We ran TASK on a near-interfacial Al atom occupying one Si site in a stack of SiO<sub>2</sub> on the polar planes of 4H-SiC (in the 4H-SiC, 5.9 Å away from interface 1 with SiO<sub>2</sub>, Si face (0001)) (remark: one site in one model; shallow levels aren't counted) and found that its stable charge state at the VBM of 4H-SiC is 0.00 e and its thermodynamically stable charge state with the Fermi level at the 4H-SiC CBM is -1 e.